Calculated properties

We ran r2SCAN on a free-standing 0.5 nm thick (100) film of gold dialuminide (AuAl2) (Fm-3m, no. 225) (3 atomic layers, Al-terminated on both sides, T = 300 K, transport along [011]) (remark: not checked against measurements) and found that its ballistic conductance per width is 7.32 G₀/nm, its ballistic conductance per cross-sectional area is 1.13 ×10¹⁵ S/m², its ratio to the bulk's ballistic conductance per area is 1.59 and its ratio to the bulk's conductivity (at the same constant relaxation time) is 1.31.

When a free-standing 2.95 nm thick (001) film of niobium monoarsenide (NbAs) (I41md, no. 109) (asymmetric slab of 20 atomic layers, ordered F adlayer (8.3 atoms/nm²) on the Nb-terminated top surface, 300 K, transport along the lower-conductivity in-plane <100> direction) is calculated with PBEsol + non-self-consistent spin-orbit coupling on rescaled r2SCAN geometries (remark: not checked against measurements), the ballistic conductance per width (Fermi level shifted by -0.2 eV) is 10.1 G₀/nm, the ballistic conductance per width (Fermi level shifted by -0.1 eV) is 7.79 G₀/nm, the ballistic conductance per width (Fermi level shifted by +0.1 eV) is 4.52 G₀/nm and the ballistic conductance per width (Fermi level shifted by +0.2 eV) is 5.18 G₀/nm.

When a free-standing 0.81 nm thick (112) film of diplatinum silicide (Pt2Si) (I4/mmm, no. 139) (conduction along [1-10] at 300 K, 4 atomic planes thick) is calculated with PBEsol on rescaled r2SCAN geometries (remark: not checked against measurements), the ballistic conductance per width is 5.85 G₀/nm, the ballistic conductance per cross-sectional area is 0.558 ×10¹⁵ S/m², the ratio to the bulk's ballistic conductance per area is 1.03 and the ratio to the bulk's conductivity (at the same constant relaxation time) is 0.712.

We ran r2SCAN on a free-standing 2.86 nm thick (001) film of Al3Ru2 (I4/mmm, no. 139) (20-atomic-layer slab, both surfaces Al-terminated, unrelaxed spacing of 1.26 Å to the subsurface Ru layer, T = 300 K, transport along [010]) (remark: not checked against measurements) and found that its ballistic conductance per width is 17.9 G₀/nm, its ballistic conductance per cross-sectional area is 0.486 ×10¹⁵ S/m², its ratio to the bulk's ballistic conductance per area is 0.996 and its ratio to the bulk's conductivity (at the same constant relaxation time) is 1.01.

When a free-standing 3.08 nm thick (111) film of elemental rhodium (Rh) (Fm-3m, no. 225) (slab of 14 atomic layers, ordered O adlayer (8 atoms/nm²) on the top surface, 300 K, transport along [1-21]) is calculated with r2SCAN (remark: not checked against measurements), the ballistic conductance per width (Fermi level shifted by -0.2 eV) is 65.1 G₀/nm, the ballistic conductance per width (Fermi level shifted by -0.1 eV) is 64.6 G₀/nm, the ballistic conductance per width (Fermi level shifted by +0.1 eV) is 61.6 G₀/nm and the ballistic conductance per width (Fermi level shifted by +0.2 eV) is 62.2 G₀/nm.

We ran PBEsol + non-self-consistent spin-orbit coupling on rescaled r2SCAN geometries on a free-standing 0.63 nm thick (110) film of TaC (Fm-3m) (4 atomic layers, 300 K, current along [001]) (remark: not checked against measurements) and found that its ballistic conductance per width is 5.45 G₀/nm, its ballistic conductance per cross-sectional area is 0.672 ×10¹⁵ S/m², its ratio to the bulk's ballistic conductance per area is 0.709 and its ratio to the bulk's conductivity (at the same constant relaxation time) is 0.338.

We ran r2SCAN on a free-standing 2.29 nm thick (100) film of ZrN (Fm-3m) (10 atomic layers, 300 K, current along [011]) (remark: not checked against measurements) and found that its ballistic conductance per width (Fermi level shifted by -0.2 eV) is 28.3 G₀/nm, its ballistic conductance per width (Fermi level shifted by -0.1 eV) is 29.5 G₀/nm, its ballistic conductance per width (Fermi level shifted by +0.1 eV) is 31.4 G₀/nm and its ballistic conductance per width (Fermi level shifted by +0.2 eV) is 31.6 G₀/nm.

We ran r2SCAN on a free-standing 1.94 nm thick (10-10) film of IrAl3 (P63/mmc, no. 194) (16 atomic layers, Al-terminated on both sides, T = 300 K, transport along [1-210]) (remark: not checked against measurements; partly reconstructed from the ideal cut) and found that its ballistic conductance per width is 9.17 G₀/nm, its ballistic conductance per cross-sectional area is 0.366 ×10¹⁵ S/m², its ratio to the bulk's ballistic conductance per area is 1.56 and its ratio to the bulk's conductivity (at the same constant relaxation time) is 1.64.

We ran PBEsol + non-self-consistent spin-orbit coupling on rescaled r2SCAN geometries on a free-standing 1.11 nm thick (001) film of HfAl3 (I4/mmm, no. 139) (Al3Ti-type (D022), 5 atomic planes, Al-terminated top and bottom, 300 K, transport direction [010]) (remark: not checked against measurements) and found that its ballistic conductance per width is 6.46 G₀/nm, its ballistic conductance per cross-sectional area is 0.453 ×10¹⁵ S/m², its ratio to the bulk's ballistic conductance per area is 0.882 and its ratio to the bulk's conductivity (at the same constant relaxation time) is 0.674.

When a free-standing 0.98 nm thick (100) film of triniobium aluminide (Nb3Al) (Pm-3n, no. 223) (7 atomic layers thick, two Al/Nb-terminated surfaces, T = 300 K, current parallel to the more resistive in-plane <100> axis) is calculated with r2SCAN (remark: not checked against measurements; magnetic here, unlike the bulk, perhaps spuriously; functionals differ widely on its moments), the ballistic conductance per width is 5.03 G₀/nm, the ballistic conductance per cross-sectional area is 0.399 ×10¹⁵ S/m², the ratio to the bulk's ballistic conductance per area is 0.414, the ratio to the bulk's conductivity (at the same constant relaxation time) is 0.283 and the share of the ballistic conductance in the majority spin channel is 54 %.

We ran RPBE on rescaled r2SCAN geometries on a free-standing 0.71 nm thick (111) film of metallic silver (Ag) (Fm-3m, no. 225) (slab of 3 atomic layers, ordered O adlayer (6.9 atoms/nm²) on the top surface, 300 K, transport along [10-1]) (remark: not checked against measurements) and found that its ballistic conductance per width is 4.58 G₀/nm, its ballistic conductance per cross-sectional area is 0.487 ×10¹⁵ S/m², its ratio to the bulk's ballistic conductance per area is 0.562, its ratio to the bulk's conductivity (at the same constant relaxation time) is 0.300, its share of the ballistic conductance in the majority spin channel is 54 % and its ratio to the clean film's ballistic conductance (along the same crystal direction) is 0.537.

When a free-standing 1.19 nm thick (101) film of moly disilicide (MoSi2) (I4/mmm, no. 139) (12 atomic planes, both sides ending in Si 0.99 Å above the adjacent Mo plane as cut, ordered Cl overlayer adsorbed on the upper side at 7.4 atoms nm⁻², current in the [1-1-1] direction at 300 K) is calculated with r2SCAN (remark: not checked against measurements; the adsorbed atoms are so close that they probably repel and overlap), the ballistic conductance per width is 3.41 G₀/nm, the ballistic conductance per cross-sectional area is 0.223 ×10¹⁵ S/m², the ratio to the bulk's ballistic conductance per area is 1.65, the ratio to the bulk's conductivity (at the same constant relaxation time) is 0.928 and the ratio to the clean film's ballistic conductance (along the same crystal direction) is 0.547.